## magnesium germanium nitride (space group R3m, no. 160), +1.6% biaxial strain parallel to (0001)
MACE-MPA-0+D3(BJ) (machine-learned potential) results
elastic strain energy: 5.820 meV per atom
half-trace of the in-plane stress tensor (compression negative): 4.654 GPa

## Pb2TiHfO6 (space group Pmm2), -1% biaxial strain in the (001) plane
PET-OMat-S (machine-learned potential) results
elastic strain energy: 1.375 meV per atom
half-trace of the in-plane stress tensor (compression negative): -1.504 GPa